Ca2AuZn2 (Immm); PET-OMat-S (machine-learned potential) (remark: without LO-TO splitting); highest zone-center phonon frequency: 194 cm-1
CaBiN (Pmmn); GGA-PBEsol (remark: without LO-TO splitting); highest zone-center phonon frequency: 509 cm-1
RuNi4 (R-3m); GGA-PBEsol (remark: without LO-TO splitting); highest zone-center phonon frequency: 296 cm-1
Ni3Cu (I4/mmm); GGA-PBEsol (remark: without LO-TO splitting); highest zone-center phonon frequency: 299 cm-1
Y2NiMg (P4/mmm); GGA-PBEsol (remark: without LO-TO splitting); highest zone-center phonon frequency: 217 cm-1
Rb3At2IBr3Cl3 (Cm); r²SCAN (remark: without LO-TO splitting); highest zone-center phonon frequency: 232 cm-1
Mg3Sc3Zn2Al (P-62m); HSE (remark: without LO-TO splitting); highest zone-center phonon frequency: 328 cm-1
MgCu2SnSe3Te (Cm); PET-OMat-S (machine-learned potential) (remark: without LO-TO splitting); highest zone-center phonon frequency: 274 cm-1
SrAg5 (F-43m); r²SCAN (remark: without LO-TO splitting); highest zone-center phonon frequency: 213 cm-1
HfZrTi2Si2 (Cm); PET-MAD-S 1.6 (machine-learned potential) (remark: without LO-TO splitting); highest zone-center phonon frequency: 368 cm-1
MoSi2-type Au2Al, -0.8% uniaxial strain parallel to [110]; PET-OMat-S (machine-learned potential) (remark: without LO-TO splitting); highest zone-center phonon frequency: 195 cm-1
Heusler TiPd2Sn (Fm-3m); GGA-PBEsol (remark: without LO-TO splitting); highest zone-center phonon frequency: 179 cm-1